{"compound": "Dy5As4S", "space_group": "I4/m", "method": "r2SCAN", "formation energy from the elements [eV/atom]": -1.95}
{"compound": "jeppeite (potassium hexatitanate)", "space_group": "C2/m", "system": "gap: HSE06, wavelength: 589, thickness: 500", "method": "r²SCAN with independent particles and HSE06's gap", "polarization-dependent absorption edge shift [eV]": 0.00, "absorption coefficient at 589 nm [per μm]": 0.00, "theoretical maximum solar cell efficiency for a film 500 nm thick [%]": 0.0, "high-frequency dielectric constant ε_∞ in the independent-particle approximation": 4.41, "V_d": 23.3}
{"compound": "chalcopyrite copper gallium selenide", "method": "HSE06, on the structure from r²SCAN+rVV10, of the electrons alone, at long wavelengths", "HSE06-calculated refractive-index anisotropy Δn": 0.007, "n (HSE06)": 2.782, "lab value": "size of the birefringence = 0.007 (ne > no), refractive index = 2.8 (chalcopyrite)"}
{"compound": "LaN3Ta", "space_group": "C2/m", "method": "r2SCAN", "high-frequency dielectric constant ε_∞ (r2SCAN)": 7.91}
{"compound": "half-Heusler TiPtGe", "space_group": "F-43m", "method": "r²SCAN+rVV10", "a-axis lattice thermal conductivity at 300 K (r2SCAN, phonon BTE) [W/(m K)]": 28.88, "κ_ph(300 K) parallel to b from the Peierls–Boltzmann equation at the r²SCAN level [W/(m K)]": 28.88, "c-axis lattice thermal conductivity at 300 K from the Boltzmann transport equation with r2SCAN [W/(m K)]": 28.88, "phonon MFP at 50% of cumulative κ_L at 300 K from the Boltzmann transport equation with r2SCAN [nm]": 181.9, "isotopically pure average lattice thermal conductivity at 300 K (r2SCAN, BTE) [W/(m K)]": 29.84, "four-phonon (4ph) share of scattering among the phonons responsible for heat transport at 300 K from the Peierls–Boltzmann equation in r2SCAN [%]": 2.9}
{"compound": "TbMgPd", "space_group": "P-62m", "system": "(21-30) surface", "method": "r2SCAN", "surface energy [J m-2]": 1.16}
{"compound": "Sc2SbSe", "space_group": "Pmmn", "method": "r2SCAN", "elastic shear modulus [GPa]": 48, "modulus of elasticity [GPa]": 118}
{"compound": "ordered CdSnAs0.5P1.5", "space_group": "C2", "system": "temperature: 300, mass of: Cd, mass: 65.4", "method": "Boltzmann equation in r²SCAN, with Cd's mass set to 65.4", "off-diagonal share of the phonon thermal conductivity at 300 K from r2SCAN Boltzmann transport with one atomic species assigned a different mass [%]": 0.49, "four-phonon scattering fraction for heat-carrying modes at 300 K from the Boltzmann transport equation with r2SCAN and an altered atomic mass for one element [%]": 14.3, "mean free path above which phonons carry half of the heat at 300 K (Boltzmann transport equation, r²SCAN, altered mass for one element) [nm]": 363.2, "r2SCAN phonon thermal conductivity in the a direction at 300 K from Boltzmann transport theory with one element's mass artificially altered [W/(m K)]": 16.00, "r2SCAN lattice thermal conductivity κ_lat in the b direction at 300 K from the Boltzmann transport equation with one element's mass altered [W/(m K)]": 14.19, "lattice thermal conductivity along the c axis at 300 K (BTE, r2SCAN, one element's mass modified) [W/(m K)]": 15.86}